| Formula | Space group | Case | Method | Remark | Gallium-69 contact hyperfine constant [MHz] | Axial hyperfine coupling constant b of ⁶⁹Ga (with A∥ = a + 2b) [MHz] |
|---|---|---|---|---|---|---|
| GaN | - | defect pair of Cd substituting for Ga and Ge substituting for Ga, charge +1, spin 1/2, about C1 symmetry, nucleus: Ga with 4 N at 1.93 to 1.97 Å, 5.16 Å from the atom with the most spin | r2SCAN on HSE06 geometries | the isotropic part lacks core polarization; in a test radical the isotropic part was over 25% off the all-electron value | -23.6 | 2.76 |
| β-Ga2O3 | C2/m | defect pair of C substituting for O and C substituting for O, charge +1, spin 1/2, on the O site with 3 Ga at a mean 1.91 Å and the O site with 3 Ga at a mean 1.91 Å, about Ci symmetry, nucleus: Ga with 5 O at 1.94 to 2.11 Å and 1 C at 2.13 Å, 2.13 Å from the atom with the most spin, mean of 2 alike | DD-PBE0 on HSE06 geometries | the isotropic part lacks core polarization | 594 | 25.7 |